First-principles data

transition-state theory on optB88-vdW//r²SCAN+rVV10 run on amorphous SiO2 surface bearing 4.1 OH groups per nm², reaction [CHO2]* + Ru(tmm)(CO)3 → [CHO2]Ru(tmm)(CO)2* + CO (Ru(tmm)(CO)3 = tricarbonyl(trimethylenemethane)ruthenium) at a full inhibitor layer of HCOOH (bound by HCOOH + OH* → CHO2* + H2O; 4.1 per nm²), less one molecule per cell,, supercell area 1.45 nm², p_gas = 10 Pa (remark: not checked against measurements; an unconfirmed saddle; one patch of a glass that a learned potential made; the slab has a lower form; with estimated vibrations) finished: Arrhenius activation energy of the surface reaction starting from the adsorbed state at 250 °C = 1.58 eV, log10 of the rate constant from the adsorbed state in s⁻¹ at 250 °C = -3.3, log10 of the reverse rate constant in s⁻¹ at 250 °C = 8.1, lg of the reactive collision probability at the surface at 250 °C = -14.8
transition-state theory on r²SCAN+rVV10 run on bare TiN(100) slab, reaction Ru(chd)(CO)3 → Ru(chd)(CO)2* + CO* (Ru(chd)(CO)3 = tricarbonyl(1,3-cyclohexadiene)ruthenium) at a full inhibitor layer of acetylacetone (enol) (bound by Hacac → C5H7O2* + ½ H2; 3.4 per nm²), supercell area 1.78 nm², p_gas = 10 Pa (remark: not checked against measurements; from a constrained structure, not a true saddle; its electronic state is in doubt; with estimated vibrations) finished: Arrhenius activation energy of the surface reaction starting from the adsorbed state at 250 °C = 3.11 eV, log10 of the frequency factor for reaction of the adsorbed molecule in s⁻¹ at 250 °C = 11.3, log10 of the rate constant from the adsorbed state in s⁻¹ at 250 °C = -18.6